- RuTiAl intermetallic [I4mm], +6.75% shear, axes [110] and [001]: LAK net spin moment 0.32 Bohr magnetons per atom